formula; space group; case; functional; remark; substitution energy [eV]
AlMo₂C; R3m, No. 160; Mn_{Mo} center (site 2 of 2), 1/14 substitution; GGA-PBEsol; -; 0.26
alpha-PbO2-type SnO2; Pbcn; Re substituting for Sn, 1 in 8; r2SCAN meta-GGA; doubtful; 1.48
orthorhombic barium metatitanate; -; Se_{Ti} center, 1/6 substitution; HSE06 hybrid DFT; -; 7.99
SnCuAg₂S₄; I-4, No. 82; Bi_{Sn} center, 1/4 substitution; AM05; doubtful: it includes the strain energy of another functional's geometry; 1.02
L12 TiPt3; Pm-3m; Ag substituting for Ti, 1 in 8; r2SCAN+rVV10; doubtful; 2.40
CuLa₃SiS₇; P6₃, No. 173; Bi_{S} center (site 2 of 3), 1/14 substitution; DFT-LDA; doubtful: it includes the strain energy of another functional's geometry; 4.39
RhY₂Mg; P4/mmm, No. 123; Cu_{Mg} center, 1/8 substitution; r2SCAN+rVV10+SOC; doubtful: it includes the strain energy of another functional's geometry; 0.24
Al₄Ga₃P₄As₃; R3m, No. 160; Sb_{P} center (site 2 of 4), 1/12 substitution; r2SCAN meta-GGA; -; 0.95
Zr2Al3; Fdd2; Ti substituting for Zr, 1 in 12; r2SCAN+rVV10; doubtful: it includes the strain energy of another functional's geometry; 0.59
Ti2ZrMoC4; R3m; Lu substituting for Zr, 1 in 4; MACE-MPA-0 (machine-learned potential); -; 0.77
TaSSe; -; As_{S} center in a sheet, 1/12 substitution; r2SCAN meta-GGA; doubtful; 1.93
Ge₃P₄; P-43m, No. 215; In_{Ge} center, 1/24 substitution; r2SCAN+SOC; -; 0.30